crystal & symmetry & method & reflectance at a wavelength of 450 nm [%] & reflectance at a wavelength of 550 nm [%] & reflectance at a wavelength of 633 nm [%] & reflectance at a wavelength of 650 nm [%] \\
\hline
Pd8 Sr3 Zn1 & No. 160 & r2SCAN & 51 & 53 & 59 & 60 \\
La3 Pd4 Si2 & No. 12 & r2SCAN & 42 & 45 & 50 & 50 \\
Al3 Mg2 & No. 166 & r2SCAN & 91 & 89 & 87 & 88 \\
BaSrPt2Ga4 & Amm2 & r2SCAN & 40 & 53 & 59 & 59 \\
PdPt15Zn4 & P4/mmm & r2SCAN & 62 & 66 & 69 & 70 \\
YScPd4Sn2 & R-3m & r2SCAN & 32 & 44 & 54 & 56 \\
P1 Si1 Ta4 & No. 124 & r2SCAN & 51 & 52 & 51 & 50 \\
Sr2Ru2Rh3B4 & Fmmm & r2SCAN & 38 & 42 & 51 & 51 \\
Ca1 Hf1 N4 Y2 & No. 10 & r2SCAN & 25 & 27 & 29 & 29 \\
Au4 Ba5 Mg4 & No. 87 & r2SCAN & 59 & 60 & 64 & 65 \\
Ag3 Ga3 Zn2 & No. 2 & r2SCAN & 72 & 74 & 75 & 76 \\
WRh6Zn5 & Cmmm & r2SCAN & 56 & 56 & 54 & 54 \\